First-principles data

Li₂MgSn₃ [P3̄m1, no. 164] was studied in DFT-r2SCAN, where its width of the clear window above the lowest plasmon equals 0.00 eV, its width of the hyperbolic range of photon energy equals 0.00 eV, its chroma C* equals 12, its lightness L* equals 97, its redness a* equals -3 and its yellowness b* equals 11. Within DFT-r2SCAN, Os₂Au₃Al₃ [P4/mmm, no. 123] is found to have a resistivity at 300 K of a square wire 8 nm wide in r2SCAN of 17.9 μΩ cm. GaAl₂AsS₃ [Pmm2, no. 25] was studied in r²SCAN+rVV10 with independent particles and HSE06's gap, at long wavelengths, where its long-wave birefringence by independent particles equals 0.015 and its long-wave refractive index by independent particles equals 2.38. Within r²SCAN+rVV10, TiCoZnAl [F4̄3m, no. 216] is found to have a density of 6.35 g/cm³, an energy above competing phases of 102 meV/atom and a cohesive energy of 4.21 eV/atom. IrGa3 [P63/mmc] was studied in DFT-r2SCAN, where its density equals 10.51 g/cm³, its energy above competing phases equals 119 meV/atom, its cohesive energy equals 4.20 eV/atom and its states at Fermi level equals 0.32 per eV per atom. La₁₀Dy₂Al₃Sn [Pm, no. 6] was studied in linear response in r²SCAN, where its electron-phonon coupling λ equals 0.71. Within DFT-HSE06, ordered CsBr₀.₅Cl₂.₅ [P2₁/m, no. 11] is found to have a theoretical least direct gap of 3.81 eV. WI₆ [R3̄, no. 148] was studied in DFT-HSE06, where its theoretical least direct gap equals 0.12 eV. In the lab, Ga2O3 (β, C2/m) shows a refractive index of 1.95 (at 589 nm). Ga₂O₃ [Cc, no. 9] was studied in r²SCAN, of the electrons alone, at long wavelengths, where its refractive index equals 1.771 and its birefringence equals 0.074. CaRhAs [P213] was studied in DFT-PBE, where its volume equals 22 Å³ per atom. Sr(N3)Cl [P21/m] was studied in DFT-HSE06, where its theoretical least direct gap equals 5.78 eV. NaNH₂ [C2/c, no. 15] was studied in r²SCAN+D3, where its energy above competing phases equals -79 meV/atom. Within DFT-HSE06, KBr₂Cl [P2/m, no. 10] is found to have a theoretical least direct gap of 2.77 eV. Within DFT-r2SCAN, La₂MgZrO₆ [P2₁/c, no. 14] (remark: without LO-TO splitting) is found to have a top optical phonon of 678 cm⁻¹. Within DFT-PBEsol, MgPdSn [F4̄3m, no. 216] is found to have a theoretical band gap of 0.0 eV. LiCuNb₂O₆ [R3, no. 146] was studied in the Bethe-Salpeter equation (on r²SCAN's bands), where its binding energy of the lowest singlet exciton by the Bethe-Salpeter equation equals 0.324 eV, its height of the first bright exciton above the lowest singlet equals 0.000 meV, its separation of the lowest singlet from the first that isn't dark equals 0.000 meV, its total oscillator strength of the first bright exciton equals 0.21 per nm³, its best-polarised oscillator strength of the first bright exciton equals 0.3 per nm³ and its height of the lowest singlet exciton above the lowest triplet equals 12.3 meV. SnGeTe2 [Cm] was studied in r²SCAN+rVV10, where its net moment equals 0.0 μB per atom. Within r²SCAN, of the electrons alone, at long wavelengths, trirutile LiTaWO₆ is found to have a refractive index of 2.146 and a birefringence of 0.201. Within DFT-r2SCAN, Li₃InP₂ [I4̄2d, no. 122] is found to have a static permittivity of 13. Within DFT-PBEsol, MoAlSi [Fdd2] is found to have a resistivity at 300 K of 31 μΩ cm. Within a learned potential, which relaxed it where DFT didn't, Ti₄RhN₂ [I4/mmm, no. 139] is found to have a volume, as a learned potential alone relaxes it of 12.12 Å³ per atom, a formation energy, as a learned potential alone relaxes it of -1.279 eV per atom and an energy above rivals, as a learned potential alone relaxes it of 42 meV per atom. WRe₂Al [Fm3̄m, no. 225] was studied in DFT-r2SCAN, where its volume equals 15 Å³ per atom. BiSb3O6 [P-1] was studied in r²SCAN+rVV10, where its lowest optical vibration at Γ equals 31 cm⁻¹ and its highest vibration at Γ, with the longitudinal shift equals 696 cm⁻¹. Within r²SCAN+rVV10, h-ZrRuAs is found to have a spin polarisation of the current, negative for the minority spin of 0.0 %, a root-mean-square Fermi velocity of 2.33 10⁵ m/s, a lowest plasma frequency of any direction of 1.78 eV, a resistivity times mean free path of 16.5 10⁻¹⁶ Ω m², a resistivity times mean free path, along the best axis of 7.9 10⁻¹⁶ Ω m² and a resistivity times mean free path, along the worst axis of 36.8 10⁻¹⁶ Ω m². Cs₂LiBiO₄ [P2₁/m, no. 11] was studied in DFT-r2SCAN, where its volume equals 22 Å³ per atom. In experiments on SrCu2O2 (I41/amd), the optical gap is 3.3 eV (tetragonal, direct, approximate) and the density is 5.51 g/cm³ (single crystal, direct density measurement). Within DFT-HSE06, SrCu₂O₂ [I4₁/amd, no. 141] is found to have a theoretical least direct gap of 3.23 eV, a density of 5.54 g/cm³ and an energy above competing phases of -8 meV/atom. Within r²SCAN, static, by perturbation theory, Na2SiO3 [Cmc21] is found to have a powder's static d of 0.07 pm/V and a static d for like polarisations in the best direction of 0.15 pm/V. Within DFT-HSE06, Ta₂Pt₂GaAl [Cmcm, no. 63] is found to have a theoretical band gap of 0.0 eV. Ba₂HgWO₆ [Fm3̄m, no. 225] was studied in a calculation of effective masses (r²SCAN on HSE06's structure, without spin-orbit coupling), where its mean hole mass equals 0.64 mₑ, its density-of-states mass of the electrons equals 0.75 mₑ, its electron mass in the lightest direction equals 0.37 mₑ, its electron mass in the heaviest direction equals 0.37 mₑ, its electrons' distance to the next band at their edge equals 0.41 eV and its density-of-states mass of the holes equals 7.60 mₑ. Within DFT-r2SCAN, Si₂O₃ [R3̄c, no. 167] is found to have a density-of-states mass of the electrons of 5.64 mₑ, an electron mass in the lightest direction of 0.69 mₑ, an electron mass in the heaviest direction of 2.71 mₑ, an electrons' distance to the next band at their edge of 0.24 eV, a density-of-states mass of the holes of 0.66 mₑ and a hole mass in the lightest direction of 0.35 mₑ. Within a learned potential, on a structure that the potential relaxed and DFT didn't, Cs₂PdTl₆ [P6̄2m, no. 189] is found to have a volume by a learned potential, on a structure that it relaxed and DFT didn't of 33.57 Å³ per atom, a formation energy by a learned potential, on a structure that it relaxed and DFT didn't of -0.088 eV per atom and an energy above rivals by a learned potential, on a structure that it relaxed and DFT didn't of 93 meV per atom. Within DFT-r2SCAN, ScOI [Pmmn, no. 59] is found to have an energy of formation of -2.8 eV per atom.